Ag, [001] axis strained uniaxially by -2% / PBE / DOS within ~0.2 eV of E_F 0.275 states/eV per atom / Fermi velocity averaged over the Fermi surface 13.94 10⁵ m/s / strain-induced change in total energy 0.663 meV atom⁻¹ / σ (uniaxial, tension positive) -0.810 GPa
trigonal MoPtS₄ [P3̄m1], in the PtMoSe₄ lattice / optB88-vdW (remark: doubtful) / DOS within ~0.2 eV of E_F 0.352 states/eV per atom
cubic Cu₂O₃ [Pn3̄m] / r2SCAN+D3(BJ) / DOS within ~0.2 eV of E_F 0.836 states/eV per atom
NiAgAl2 [R3m] / PW91 / DOS within ~0.2 eV of E_F 0.493 states/eV per atom / Fermi velocity averaged over the Fermi surface 5.267 10⁵ m/s
rhombohedral InGaNAs [R3m], under 1 GPa pressure / rVV10 / DOS within ~0.2 eV of E_F 0.243 states/eV per atom
hexagonal Co₂Ge [P6₃/mmc], under 8 GPa pressure / PBE / DOS within ~0.2 eV of E_F 1.046 states/eV per atom
monoclinic Sn₂Ni₃Sb₂ [C2/m], -2% (100) biaxial strain / PBE / DOS within ~0.2 eV of E_F 0.423 states/eV per atom
trigonal NbTiHfN₃ [P3m1] / LDA+SOC / DOS within ~0.2 eV of E_F 0.373 states/eV per atom
rhombohedral Al₂Cu₅Ni [R3̄m] / revTPSS / DOS within ~0.2 eV of E_F 0.325 states/eV per atom
211 MAX phase Zr₂CAl / SCAN / DOS within ~0.2 eV of E_F 0.307 states/eV per atom
hexagonal TaVSe₄ [P6̄m2], +1.6% (0001) biaxial strain / PBEsol / DOS within ~0.2 eV of E_F 0.635 states/eV per atom / spin polarization near the Fermi level -23.96 % / maximum local spin moment 1.137 Bohr magnetons
orthorhombic Ni₂CoSi₆ [Immm] / PBEsol / DOS within ~0.2 eV of E_F 0.135 states/eV per atom
FeB-type YNi [Pnma], -1.6% biaxial strain in the (001) plane / PBEsol / DOS within ~0.2 eV of E_F 0.741 states/eV per atom / strain-induced change in total energy 3.502 meV atom⁻¹ / average in-plane normal stress (+ tensile, − compressive) -1.709 GPa
cubic GaNiPtCu [F4̄3m] / r2SCAN / DOS within ~0.2 eV of E_F 0.522 states/eV per atom / Fermi velocity averaged over the Fermi surface 5.471 10⁵ m/s
IrO2, sheet / LDA / DOS within ~0.2 eV of E_F 0.836 states/eV per atom
tetragonal AlPd₃Zr₂Cl₂ [I4̄m2], under 0.5 GPa pressure / PBE+D3(BJ) / DOS within ~0.2 eV of E_F 0.533 states/eV per atom
tetragonal NaAs [P4/mmm] / PBEsol+SOC (remark: doubtful) / DOS within ~0.2 eV of E_F 0.293 states/eV per atom
trigonal WTaS₂Se₂ [P3m1], -1.5% (0001) biaxial strain / rSCAN / DOS within ~0.2 eV of E_F 0.409 states/eV per atom
hexagonal Hf₅Sc [P6̄2m] / LDA (VWN) / DOS within ~0.2 eV of E_F 0.700 states/eV per atom
trigonal MgGe₂SnSe₅ [P3m1] / SCAN (remark: doubtful) / DOS within ~0.2 eV of E_F 0.172 states/eV per atom
hexagonal Be [P6₃/mmc], under 16 GPa pressure / r2SCAN+rVV10 / DOS within ~0.2 eV of E_F 0.051 states/eV per atom / direction-averaged Drude plasma frequency 6.135 eV / ab-plane unscreened plasma frequency 6.591 eV / c-axis Drude plasma frequency 5.104 eV / bulk resistivity × MFP, directional mean 18.03 10⁻¹⁶ Ω m² / ρ_0λ within the basal plane 15.96 10⁻¹⁶ Ω m²
MoReS4, sheet / PBEsol / DOS within ~0.2 eV of E_F 0.550 states/eV per atom
hexagonal TiHI [P6₃/mmc] / PBE / DOS within ~0.2 eV of E_F 0.987 states/eV per atom / spin polarization near the Fermi level 99.62 % / maximum local spin moment 1.307 Bohr magnetons
V2N [P-3m1], on the lattice of Ta2N / PBEsol / DOS within ~0.2 eV of E_F 0.659 states/eV per atom / Fermi velocity averaged over the Fermi surface 2.856 10⁵ m/s